* cubic LaTe(100) contact on rock-salt MgO(100): r2SCAN+rVV10 with HSE06 band edges (remark: this method failed a lab check: a barrier's change between two metals on one substrate) n-type Schottky barrier height 2.41 eV, p-type Schottky barrier height 4.28 eV